Simulation summary

[HSE06] Sr3Zr2O7 [Ccce]: net magnetic moment = 0.00 μB per atom
[r2SCAN] MgB2C2 [I4/mcm]: net magnetic moment = 0.00 μB per atom
[optB86b-vdW] LaBiO2I2 [Pmma]: net magnetic moment = 0.00 μB per atom
[r2SCAN] Y4Mg3Pt2 [P2/m]: net magnetic moment = 0.00 μB per atom
[r2SCAN] HfTa5C5 [Cm]: net magnetic moment = 0.00 μB per atom
[r2SCAN] Y7TaSi8O28 [P1] (remark: the magnetic order is undecided): net magnetic moment = 0.05 μB per atom
[HSE06+D3] WS2 [P6_3/mmc]: net magnetic moment = 0.00 μB per atom
[PBEsol] Bi2Ir2O7 pyrochlore: net magnetic moment = 0.00 μB per atom